When the Ta(W)⁰ defect in TaW2 (I4/mmm) (tungsten-rich, 27 atoms/cell) is calculated with optB88-vdW (remark: doubtful: it includes the strain energy of another functional's geometry), the formation energy is 0.53 eV.
When the S(Br) defect in NbBr2I2 (Immm) (site fraction 1/12) is calculated with HSE06+D3(BJ), the calculated widest gap near the Fermi level is 1.539 eV, the calculated gap between filled and empty levels is 1.539 eV, the net spin moment of the cell is 1 μB and the largest spin moment on one atom is 0.651 μB.
We ran DFT (r2SCAN) on MgHgS2 (Pmn2_1) and found that its bulk modulus is 59 GPa.
When the Cd(Hg) defect in MgHgSe2 (P2_1/m) (site fraction 1/8) is calculated with hybrid DFT (HSE06), the calculated widest gap near the Fermi level is 1.302 eV and the calculated gap between filled and empty levels is 1.302 eV.
We ran DFT (PBEsol) on LaU3As4 (Pm-3m) and found that its magnetic moment is 0.91 μB per atom.
When a neutral Sr-on-Ga antisite in SrPt3Ga2 (P6/mmm) (36-atom cell, from the pure elements) is calculated with r²SCAN+SOC, the formation energy is 2.91 eV.
We ran DFT (LDA) on the (11-20) surface of Ti4SnC2Se (P-6m2) (6.4 Å film) (remark: doubtful: it includes the strain energy of another functional's geometry) and found that its surface energy is 2.37 J/m².
We ran hybrid DFT (HSE06) on the Zn(Mg) defect (next to 3 Se and 1 Te) in Mg2Cd4Se3Te3 (Cm) (site fraction 1/6) and found that its substitution energy is 1.24 eV.